formula & symmetry & case & functional & remark & principal ⁵³Cr hyperfine value (smallest in size) [MHz] & principal ⁵³Cr hyperfine value (middle in size) [MHz] & principal ⁵³Cr hyperfine value (largest in size) [MHz] & core-polarization part of the isotropic ⁵³Cr hyperfine coupling [MHz] \\
\hline
rutile SnO2 & P42/mnm & Cr on Sn's site, charge -1, spin 3/2, about D2h symmetry, nucleus: Cr with 6 O at 2.02 to 2.03 Å, part of the defect and with the most spin & HSE06 & transition-metal guests' couplings missed their lab check; the orbital term is left out, and may be large & 29.5 & 30.9 & 33.3 & 55.9 \\